Calculated properties

We ran PET-OMAD-S (machine-learned potential) on La3Al (space group Pm-3m) and found that its bulk elastic modulus is 41 GPa. We ran PET-MAD-S 1.6 (machine-learned potential) on Al3B2P5 (space group R3m, No. 160) and found that its bulk elastic modulus is 96 GPa. We ran PBEsol on TiNbMn4 (space group F-43m, No. 216) and found that its bulk elastic modulus is 217 GPa. We ran rVV10 on VReS3Se (space group P3m1) and found that its bulk elastic modulus is 51 GPa. We ran HSE06 on TiGa2Al (space group I4/mmm) and found that its bulk elastic modulus is 113 GPa. We ran PBEsol on Ba2CdF6 (space group P-3m1, No. 164) and found that its bulk elastic modulus is 70 GPa. When Cs2RbPF6 (space group Fm-3m, No. 225) is calculated with SOGGA, the bulk elastic modulus is 35 GPa. When CdSnAsBi (space group I212121, No. 24) is calculated with PBEsol, the bulk elastic modulus is 42 GPa.